First-principles data

HfMoCN (space group Pm) (+0.5% biaxial strain in the (001) plane) was studied in DFT (PBE), where its calculated energy gap equals 0.00 eV.